{"formula": "BaPdInZn2", "sg": "I4mm", "case": "on the lattice of BaPdInSn2", "xc": "rev-vdW-DF2", "theoretical band gap [eV]": 0.00}
{"formula": "SnSiGe2", "sg": "Fmm2", "case": "+4.5% biaxial strain in the (010) plane, other dimensions held", "xc": "DFT-r2SCAN", "theoretical band gap [eV]": 0.00}
{"formula": "BeS", "sg": "P4/nmm", "case": "on the lattice of BeSe", "xc": "r2SCANh", "theoretical band gap [eV]": 4.69, "expt.": "unstrained BeS (F-43m): band gap = 5.5 eV"}
{"formula": "Ta5Ge", "sg": "Cmmm", "xc": "r2SCAN+SOC", "theoretical band gap [eV]": 0.00}